A Ga atom (bonded to 4 O; 3.48 Å from the defect) at interstitial H (charge -1; as H on metal; nearest metals Zn at 1.7 Å, Ga at 1.9 Å, In at 3.0 Å, In at 3.3 Å and Zn at 3.4 Å) in glassy InGaZnO4 was studied in LAK on r²SCAN geometries (remark: such values missed their lab check; a learned potential made the glass; usually not the lowest form at this charge), where its ⁷¹Ga NMR quadrupolar coupling parameter C_Q equals -18.7 MHz.